{"compound": "CrXeF6", "space_group": "P21/c", "method": "r2SCAN+U+rVV10", "valence-band hole effective mass at an angle of 3° to a [m_e]": 25}
{"compound": "CaPdP", "space_group": "Pmc21", "method": "r2SCAN", "Ca 3d PDOS at EF (states/eV/Ca atom)": 0.019, "Pd 4d PDOS at EF (states/eV/Pd atom)": 0.032, "P 3p PDOS at EF (states/eV/P atom)": 0.045}
{"compound": "Mo2Rh4Pt3", "space_group": "C2/m", "method": "r2SCAN", "interband ε2 at 3 eV": 22, "interband ε2 at 5 eV": 6.2}
{"compound": "Ca8Au3As2", "space_group": "Cmmm", "method": "r2SCAN", "DOS at the Fermi level [per eV per atom]": 0.48}